Calculated properties

atomic O adsorbed on Ru(0001) precovered with 1.3 (Cp) per nm², 1.59 nm² cell by optB88-vdW//rev-vdW-DF2 (remark: the same calculation in rev-vdW-DF2 missed its lab check on clean surfaces) => reaction energy of formation from gaseous H$_{2}$O and gaseous H$_{2}$ -0.67 eV